DFT results

Compound; Space group; Functional; Computed electronic band gap Eg with SOC included [eV]; ρ [g/cm3]; Energy relative to competing phases [meV atom⁻¹]
Sr16TiGe15O48; Fm-3m; r2SCANh; 2.42; 6.27; 71